skutterudite Fe4EuP12, neutral O interstitial defect, 34-atom cell by r²SCAN -> density of electronic states g(E) within roughly 0.4 eV on either side of the Fermi level 0.326 states/eV per atom, spin polarization near EF 53.49 %, net μ_spin per cell 12.2 Bohr magnetons, maximum local spin moment 6.308 Bohr magnetons
BaLa2PdO5 [P4/mbm], P substituting for O (6-fold site), 1 in 20 by r²SCAN -> net μ_spin per cell 1 Bohr magnetons, maximum local spin moment 0.305 Bohr magnetons
VZr4C2N3 [Imm2] by PBEsol+DMFT -> largest paramagnetic-state d-shell local moment at long times 0.432 Bohr magnetons, largest equal-time local magnetic moment of any d shell 1.846 Bohr magnetons
YScO3 (yttrium orthoscandate) [R-3], neutral Sc vacancy, 40-atom cell by HSE -> theoretical widest band gap in the vicinity of the Fermi level 3.877 eV, theoretical energy gap between occupied and unoccupied states 1.946 eV, net μ_spin per cell 3 Bohr magnetons, maximum local spin moment 0.653 Bohr magnetons; vs expt.: YScO3 (phase not stated): band gap 5.8 eV (film, co-sputtered on Ge)
Ni6Pd [R-3m], substitutional Co on the Ni site (site 2 of 3), 16.7% Co by GGA-PBEsol -> density of electronic states g(E) within roughly 0.4 eV on either side of the Fermi level 1.370 states/eV per atom, spin polarization near EF -64.36 %, net μ_spin per cell 5.197 Bohr magnetons, maximum local spin moment 1.755 Bohr magnetons
CuAg2FrS2 [C2/m] by HSE -> theoretical Eg 2.99 eV
Ti5GeSb2 [I4/mcm], (101) facet, 6.9 Å film by DFT-LDA (remark: doubtful: it includes the strain energy of another functional's geometry) -> surface energy 1.83 J m⁻²
Zr5Ge3 [P63/mcm], Ta substituting for Zr (15-fold site), 1 in 20 by HISS -> density of electronic states g(E) within roughly 0.4 eV on either side of the Fermi level 0.396 states/eV per atom